We ran revM06 on N substituting for C in Al2CO in P-4m2 (1 in 8) (remark: doubtful) and found that its net spin magnetization integrated over the cell is 0.500 μ_B and its largest atomic spin magnetic moment is 0.009 μ_B. We ran MS1 on a neutral O interstitial in FrHO in Cmc2_1, orthorhombic (periodic cell with 36 atoms) and found that its net spin magnetization integrated over the cell is 2 μ_B and its largest atomic spin magnetic moment is 1.024 μ_B.